Computed values

Compound & Symmetry & System & Theory & Remark & Result \\
\hline
tetragonal PdO & P42/mmc & electrons & r2SCAN + SOC & The undoped crystal's own electrons and holes change the coefficient by 10 μV/K or more up to 10²¹ per cm³ at 300 K, up to 10²¹ at 600 K and up to 10²¹ at 900 K, and the second set's often at heavier doping and lower temperature too. Those values, of which some even have their sign reversed, hang on the overlap, and on giving electrons and holes the same relaxation time. r2SCAN can close a real gap & (S²σ/τ)_max at T = 300 K 3.4 ×10¹⁰ W/(m K² s); (S²σ/τ)_max at T = 600 K 2.2 ×10¹⁰ W/(m K² s); (S²σ/τ)_max at T = 900 K 0.92 ×10¹⁰ W/(m K² s) \\
Li3NbO4 & P2/c & - & r²SCAN & - & phonon cutoff frequency 830 cm-1; maximum ω_LO(Γ) 830 cm-1; centroid of the phonon DOS 377 cm-1; Debye temp. (from avg. phonon frequency) 723 K; width of the largest phonon bandgap 0 cm-1; zero-point energy (ZPE) 70.1 meV per atom \\
HfCrSi & Pnma & - & r²SCAN & without LO-TO splitting & highest phonon wavenumber at q = 0 (without LO–TO splitting) 392 cm-1 \\
Cu3In3O8 & P21/c & - & r²SCAN & - & rms atomic displacement of copper per Cartesian direction at 0 K 0.039 Å; rms atomic displacement of indium per Cartesian direction at 0 K 0.033 Å; rms atomic displacement of oxygen per Cartesian direction at 0 K 0.054 Å \\
tetragonal NH₄AgMoS₄ & I4̄, tetragonal & electrons as charge carriers & r2SCAN + SOC & The undoped crystal's own electrons and holes change the coefficient by 10 μV/K or more up to 10¹⁸ per cm³ at 900 K, and the second set's often at heavier doping and lower temperature too. Those values hang on the gap, and on giving electrons and holes the same relaxation time. r2SCAN usually makes a gap too narrow. HSE06 gives these bands a gap of 2.02 eV & thermopower S with 1e+18 carriers/cm³ at 900 K -745 μV K⁻¹; thermopower S with 1e+19 carriers/cm³ at 900 K -576 μV K⁻¹; thermopower S with 1e+20 carriers/cm³ at 900 K -380 μV K⁻¹; thermopower S with 1e+21 carriers/cm³ at 900 K -193 μV K⁻¹ \\
rhombohedral SnMgBi₂O₆ & R3, rhombohedral & - & r²SCAN & - & average vibrational frequency of the bismuth atoms 100 cm-1; average vibrational frequency of the magnesium atoms 313 cm-1; average vibrational frequency of the tin atoms 212 cm-1; average vibrational frequency of the oxygen atoms 394 cm-1 \\
BaNb4O6 & P4/mmm & - & r²SCAN & - & mean coefficient of linear thermal expansion at 1000 K 8.1 10⁻⁶/K; mean coefficient of linear thermal expansion at 1300 K 8.2 10⁻⁶/K \\
triclinic CrMn₂Pb₂O₉ & P1̄, triclinic & - & r2SCAN+U and HSE06 & - & maximum polar-mode LO frequency ω_LO 977 cm-1 \\
trigonal ZnCdSeS & P3m1, trigonal & hole carriers & HSE06 + SOC & - & thermopower S with 1e+18 carriers/cm³ at 300 K 439 μV K⁻¹; thermopower S with 1e+19 carriers/cm³ at 300 K 248 μV K⁻¹; thermopower S with 1e+20 carriers/cm³ at 300 K 104 μV K⁻¹; thermopower S with 1e+21 carriers/cm³ at 300 K 44 μV K⁻¹ \\
Tl3BiCl6 & P42/m & holes & HSE06 + SOC & - & (S²σ/τ)_max at T = 300 K 7.7 ×10¹⁰ W/(m K² s); (S²σ/τ)_max at T = 600 K 17 ×10¹⁰ W/(m K² s); (S²σ/τ)_max at T = 900 K 21 ×10¹⁰ W/(m K² s) \\
tetragonal Rh₄YGe₆ & I4̄2m, tetragonal & - & r²SCAN & - & electron–phonon coupling constant λ 0.55; relative contribution of the three lowest phonon branches to λ 39 %; superconducting T_c 1.2 K; anisotropic T_c 1.7 K; superconducting transition temperature from the McMillan formula 1.5 K; critical temperature T_c estimated with the Allen–Dynes equation 1.5 K \\
monoclinic ZnSiAsP & Cc, monoclinic & - & r2SCAN + SOC & - & intrinsic carrier concentration at 900 K 1.1e+16 per cm³ \\